Simulation summary

Pb2Cd(PO4)2 (C2/c); r2SCAN+rVV10; hole mass in the lightest direction 3.20 mₑ; hole mass in the heaviest direction 4.49 mₑ; density-of-states mass of the holes 8.15 mₑ; holes' distance to the next band at their edge 0.14 eV; holes' least distance to the next band, among the states near their edge 0.04 eV; distance from the holes' edge to the other spin's 0.00 eV